First-principles data

Compound & Space group & Case & Method & Remark & Result \\
\hline
hafnium(IV) oxide (HfO$_{2}$) & Pca2$_{1}$ & Ta$_\text{Hf}$ defect, charge -2, spin 1/2, about C1 symmetry, nucleus: O with 3 Hf at 2.05 to 2.49 Å and 1 Ta at 2.10 Å, 2.1 Å from the atom with the most spin & r2SCAN on HSE06 geometries & this charge is never the stable one; the electron may be partly the host's own & electric quadrupole interaction constant eQV_zz/h of O-17 -1.33 MHz; Voronoi spin population of the atom 0.054 electrons \\
GaAl$_{3}$P$_{4}$ & P$\bar{4}$3m & Pt$_\text{Al}$ defect, chemically ordered alloy & DD-RSH-CAM & spin-orbit coupling matters here, and is left out; less sure for a partly filled d or f shell; a charge may not be stable & (2+/+) double donor level above the valence band 0.10 eV; (2+/+) double donor level below the conduction band 2.36 eV \\
polar Pca2₁ HfO$_{2}$ with cation-site fractions of 6.25% Y and 6.25% Nb & - & in-plane lattice fixed to the polar phase's (001) plane at +2% biaxial strain, most stable orientation of this phase, one Hf$_{28}$Y$_{2}$Nb$_{2}$O$_{64}$ special quasirandom structure & r2SCAN+rVV10 & - & effective CN of O 3.3; average bond length of O 2.135 Å \\
elemental rhodium (Rh) & Fm$\bar{3}$m & ruthenium as a solute on the (111) face, Ru substituting for an edge Rh atom of the close-packed B-type step (triangular microfacet) on unreconstructed vicinal (332), terrace width 12.3 Å, one Ru per 8.0 Å of step & PBEsol & converged only to about 0.04 eV & change in work function (Φ − Φ$_{clean}$) 0.08 eV \\
F_O defect in a-In-Ga-O (In/Ga = 1/5) & - & +1 charge state, F as fluoride coordinated to two Ga atoms at 1.99 and 2.03 Å & r²SCAN & a learned potential made the glass & harmonic frequency of the defect's highest localized mode with the host clamped 412 cm-1; AIM charge q(F) of that atom -0.79 e \\
alpha-quartz silicon(IV) oxide & P3$_{2}$21 & F$_\text{i}$-Al$_\text{Si}$, global-minimum configuration found for each charge state & HSE06 & not checked against measurements & Ω$_{rel}$ for q = -1 with E$_{F}$ at the valence-band maximum 42.0 Å3; relaxation volume for q = -1, E$_{F}$ at the CBM 25.2 Å3 \\
aqueous cleavage of the Ge-Ge bond of GeH-Ge at a corner of a ten-atom cage cut from germanium and capped with H, as on a (111) face (a cluster model of germanium) by HF & - & 1 M etchant, +3 explicit H2O, dissociative route & PBE0-D3(BJ)/SMD//B3LYP-D4 & this method missed its lab check; the change with temperature is unreliable; ωB97M-V's barriers for Ge and SiGe are far above those from measured etch rates & log10 of the per-bond transition state theory rate in s⁻¹ at 80 °C in 1 M etchant -14.7 \\
zinc-blende carborundum & - & Zn$_\text{Si}$ defect, 3C polytype, charge +1, spin 3/2, about Td symmetry, nucleus: C with 3 Si at 1.87 Å and 1 Zn at 2.07 Å, with the most spin, mean of 4 alike & HSE06 & - & carbon-13 contact hyperfine coupling 11.9 MHz; dipolar part of the ¹³C hyperfine interaction, (A∥ − A$_{iso}$)/2 12.7 MHz; Voronoi spin population of the atom 0.438 electrons; s-orbital spin population in the atom's PAW sphere 0.013 electrons; p-projected spin magnetization within the atom's PAW sphere 0.242 electrons \\
regular Si-Si bond with added NH near the interface of SiO2 on Si0.75Ge0.25(001) strained to Si & - & within Si$_{0.75}$Ge$_{0.25}$, 1.6 Å from interface no. 1 & r²SCAN & one site in one model; this method missed its lab check & N–H bond length in charge state 0 1.014 Å; harmonic N-H stretching-mode wavenumber (q = 0) 3507 cm-1; anharmonic N-H stretch wavenumber, charge state 0 3356 cm-1; harmonic N–²H stretching frequency, charge state 0 2563 cm-1; N-D stretch frequency including anharmonicity, defect charge 0 2482 cm-1 \\
stibnite diantimony trisulfide & Pnma & Al$_\text{Sb}$ defect, 4c Wyckoff site, 5 S neighbors, mean distance 2.70 Å & HSE06 & a charge may not be stable; a lower state may be missing & (0/2-) transition level above the valence band 1.57 eV; (0/2-) transition level below the conduction band 0.27 eV \\
bcc Mo Σ13 (431)[$\bar{1}$11] symmetric tilt grain boundary containing Pd & - & A = 1.01 nm² per solute & RPBE & only its sign in r2SCAN was checked against measurements & Rice-Wang strengthening energy per solute atom (positive = strengthening, negative = embrittling), solute in its most stable site on either fracture surface -0.98 eV \\
indium zinc oxide (amorphous, 1 In per 1 Zn) & - & O atom (bonded to 1 In and 2 Zn; 3.25 Å from the defect) at interstitial H (charge -1; as a hydroxyl; nearest metals Zn at 2.5 Å, Zn at 2.5 Å, In at 2.6 Å, In at 2.9 Å and In at 3.1 Å) & r²SCAN & such values missed their lab check; a learned potential made the glass; it may ionize in a larger cell; metals trap two of the electrons, and in HSE06 such forms are almost never as stable as charge +1; includes a lasting rearrangement of the glass & ¹⁷O quadrupolar coupling constant C_Q 5.20 MHz; quadrupolar asymmetry 0.52 \\
rhombohedral barium metatitanate & - & W$_\text{Ba}$ defect & r2SCAN with HSE06 band edges & such peaks were too low in GaN & emission maximum assuming radiative hole capture by a center of charge +3 2.09 eV \\
elemental ruthenium (Ru) & P6$_{3}$/mmc & Si-Cl complex (substitutional Si and off-center substitutional Cl on two Ru sites), 3.16 Å pair in a 96-site cell, parent sites 2.65 Å apart, no host atom common to both first shells, Cl–Ru coordination number 3 & r²SCAN & this method missed its lab check on indium's pairs in Cu and Ag; may include binding to the vacancy beside Cl; the interaction reaches far, so further shells and periodic images may matter & binding energy of the complex (positive if association is favoured) 0.316 eV \\
gaseous TiCpH3 & - & name: (cyclopentadienyl)trihydridotitanium & binary-encounter-Bethe (BEB) theory on G0W0 levels//ωB97X-D3(BJ) & not checked against measurements & Maxwellian EII rate coefficient at kT_e = 2 eV 5.6e-16 m³/s; Maxwellian EII rate coefficient at kT_e = 3 eV 4.3e-15 m³/s; Maxwellian EII rate coefficient at kT_e = 5 eV 2.6e-14 m³/s; Maxwellian EII rate coefficient at kT_e = 10 eV 1.3e-13 m³/s \\
monoclinic ZrO2 & P21/c & N on O's site next to N on O's site, charge +1, spin 1/2, on the O site with 3 Zr at a mean 2.09 Å and the O site with 3 Zr at a mean 2.09 Å, about C1 symmetry, nucleus: Zr with 6 O at 2.06 to 2.29 Å and 1 N at 2.21 Å, 2.21 Å from the atom with the most spin & DD-PBE0 on HSE06 geometries & the isotropic part lacks core polarization & b(⁹¹Zr) (axial hf coupling, A∥ = a + 2b) -0.99 MHz \\